First-principles data

uncovered (0001) surface of the hexagonal phase of La<sub>2</sub>O<sub>3</sub>, ordered monolayer of the thiol C18H38S (R-SH → RS* + H*, R = octadecyl, H* on a surface anion), molecules packed at 4.99 per nm², 2 to a cell; optB88-vdW on rev-vdW-DF2 geometries (remark: this kind of calculation missed its lab check; such changes were mostly too negative; includes a rearrangement of the surface); surface-dipole contribution to the work function change on coating (vacuum-level step, no band bending): -0.03 eV
rutile SnO<sub>2</sub>, clean (110) surface, ordered monolayer of the amine C10H6F17N (R-NH2 → RNH2*, R = 1H,1H,2H,2H-perfluorodecyl), molecules packed at 1.86 per nm², 2 to a cell; r2SCAN+rVV10 on rev-vdW-DF2 geometries (remark: this kind of calculation missed its lab check; sensitive to the slab's thickness; such changes were mostly too negative); surface-dipole contribution to the work function change on coating (vacuum-level step, no band bending): -1.35 eV
pristine (111) facet of Rh, ordered monolayer of the phosphonic acid C10H6F17O3P (R-PO(OH)2 → RPO3* + H2, R = 1H,1H,2H,2H-perfluorodecyl), molecules packed at 2.68 per nm², 1 to a cell; rev-vdW-DF2 (remark: this kind of calculation missed its lab check; such changes were mostly too negative); Φ<sub>coated</sub> − Φ<sub>uncoated</sub>: 0.96 eV
hydroxylated α-Al<sub>2</sub>O<sub>3</sub>(1-102) (terminal OH: 4.1 per nm², bridging OH: 4.1 per nm²), ordered monolayer of the aminosilane C14H16F17NSi (O-H* + R-SiMe2(NMe2) → O-SiMe2R* + HNMe2, R = 1H,1H,2H,2H-perfluorodecyl), molecules packed at 2.74 per nm², 2 to a cell; BEEF-vdW on rev-vdW-DF2 geometries (remark: this kind of calculation missed its lab check; such changes were mostly too negative); surface-dipole contribution to the work function change on coating (vacuum-level step, no band bending): 1.00 eV